CoCu2Al (space group C2/m), (010) surface, 8.1 Å film | GGA-PBEsol | density of states N(E) averaged over approximately EF ± 0.2 eV 0.666 states/eV per atom | electron spin polarization in an energy window around EF -27.12 % | highest spin magnetic moment among all atomic sites 1.383 μB
Sc2IrAg (space group Fm-3m), (110) surface, 4.6 Å film | GGA-PBEsol | density of states N(E) averaged over approximately EF ± 0.2 eV 0.909 states/eV per atom
Cu2 Ni1 (0001) surface (space group P-3m1), 12.2 Å slab | HSE06 hybrid DFT | density of states N(E) averaged over approximately EF ± 0.2 eV 0.418 states/eV per atom
Sb1 Si1 Ti1 (100) surface (space group P4/nmm), 10.8 Å slab | GGA-PBEsol | density of states N(E) averaged over approximately EF ± 0.2 eV 0.652 states/eV per atom